At the r²SCAN+rVV10 level, Hf(NEtMe)4 adsorbed on hydroxylated rutile SnO2(110), with 4.7 terminal OH and 4.7 bridging OH per nm² (molecular adsorbate, areal density 0.58 nm⁻²) (remark: the gap nearly closes, so it's sensitive to the cell and method; at best metastable, as a reacted form is lower in r2SCAN+rVV10) shows a shortest bond length between an Hf atom of the adsorbate and an O atom of the surface of 2.25 angstrom, a shortest H···N hydrogen-bond distance (surface O-H donor) of 1.81 angstrom, a largest change in d(Hf–N) from the free to the adsorbed molecule of 0.102 angstrom, a largest change in d(C–N) from the free to the adsorbed molecule of 0.020 angstrom and a largest change in d(C–H) from the free to the adsorbed molecule of -0.011 angstrom.